According to DFT-HSE06, Si on Al's site next to interstitial N in wurtzite AlN (P63mc) (charge +1, spin 1/2, about Cs symmetry, nucleus: Al with 4 N at 1.87 to 1.88 Å, 3.7 Å from the atom with the most spin, mean of 2 alike) (remark: the isotropic part lacks core polarization) has an isotropic component of the aluminum-27 hyperfine interaction of 3.91 MHz and a ²⁷Al anisotropic hyperfine constant b (A∥ = a + 2b) of 0.57 MHz.
At the DFT-HSE06 level, a Co interstitial defect (Coᵢ) in alpha-alumina (R-3c, rhombohedral) (charge 0, spin 1/2, about C1 symmetry, nucleus: Al with 5 O at 1.83 to 1.99 Å, 2.38 Å from the atom with the most spin) (remark: this charge is never the stable one; the isotropic part lacks core polarization) shows an isotropic component of the aluminum-27 hyperfine interaction of -34.2 MHz and a ²⁷Al anisotropic hyperfine constant b (A∥ = a + 2b) of -0.66 MHz.